{"compound": "KInSe2", "space_group": "I-42d", "method": "GGA-PBE", "one-third of the trace of the high-frequency dielectric tensor": 5.179, "directionally averaged long-wavelength refractive index": 2.276}
{"compound": "VNb3N4", "space_group": "P-6m2", "method": "GGA-PBEsol", "electronic density of states near the Fermi level (within about 0.2 eV) [states/eV per atom]": 0.275}